Formula  System  Method  Remark  Δ‡G at 25 °C (greatest increase from the reactants or any preceding local minimum) [kJ/mol]  log10 of the per-bond transition state theory rate in s⁻¹ at 25 °C with 1 M preformed etchant complex
the aqueous cleavage of the Si-O bond of Si(OH)3-OGe(OH)3 (a cluster model of SiGe's oxide) by HF with H3PO4  3 further explicit waters, etchant at 1 mol/L, its parts already together, associative path  r2SCAN-D4/SMD//B3LYP-D4  this method missed its lab check  41.8  5.5